Calculated properties

formula; symmetry; theory; hole mass (harmonic mean over directions) [m_e]
Pb3ZnS2Se2; R3m; r²SCAN; 0.617